Calculated properties

We ran PET-OMAD-S (machine-learned potential) on AgBi2LaLi2 (space group P-3m1) and found that its E_f is -0.6 eV atom⁻¹. We ran N12 on Pd6InSb (space group P4/mmm) and found that its E_f is -0.5 eV atom⁻¹.